DFT results

- B20 chromium monosilicide, (001) face, 6.8 Å film: LDA (remark: doubtful) near-Fermi-level density of states (DOS, window half-width ≈ 0.2 eV) 0.869 states/eV per atom
- CoCu (C2/m), (100) surface, 4.1 Å film: PBE average nearest-neighbor distance 2.422 angstrom, distance between the top and bottom atomic planes of the slab 2.162 angstrom, shortest interatomic distance 2.325 angstrom
- rhombohedral ordered MgSn0.5Ge0.5O3 (R3, rhombohedral), In_{Mg} (site 2 of 2), 1 in 8: PBEsol a-axis lattice constant 5.188 angstrom, c-axis lattice parameter 13.96 angstrom, mean distance between the dopant and its 6 nearest neighbours 2.188 angstrom, lattice volume change on a per-atom basis 2.901 %
- orthorhombic Ni2GaBi (Pmn2_1, orthorhombic), (100) face, 6.1 Å film: PBE average nearest-neighbor distance 2.469 angstrom, distance between the top and bottom atomic planes of the slab 4.632 angstrom, shortest interatomic distance 2.352 angstrom
- rhombohedral In3Te4 (R-3m, rhombohedral), sheet, 1 layer: LDA cleaving energy 0.26 J/m²
- monoclinic Al4N3F3 (C2, monoclinic), (100) face, 16.2 Å film: PBE0@PBE ionization potential (IP) 6.12 eV
- tetragonal TiAg (P4/nmm, tetragonal), (100) face, 4.3 Å film: LDA average nearest-neighbor distance 2.646 angstrom, distance between the top and bottom atomic planes of the slab 2.908 angstrom, shortest interatomic distance 2.426 angstrom
- orthorhombic CsPbBr3 (Pnma), (010) surface, 9.1 Å film: PBE (remark: doubtful: it includes the strain energy of another functional's geometry) E_surf 0.16 J/m²
- monoclinic TaVO5 (P2_1/m, monoclinic), (010) face, 5.6 Å film: r2SCAN ionization potential (IP) 7.24 eV
- HfSn2S4Se2, neutral Se vacancy (next to 3 Sn) in a sheet, 27-atom cell: vdW-DF-cx (remark: doubtful) ionization potential (IP) 6.01 eV
- monoclinic Sc3In2AlN6 (Cm, monoclinic), neutral v_{N} (next to 2 Al, 1 In and 3 Sc), 36-atom cell: PBEsol mean outward relaxation of the nearest neighbours around the defect 0.043 angstrom, maximum atomic displacement in the host lattice 0.538 angstrom
- hexagonal PdAu (P-6m2, hexagonal), (11-20) face, 8.4 Å film: PBE (remark: doubtful: it includes the strain energy of another functional's geometry) E_surf 1.25 J/m²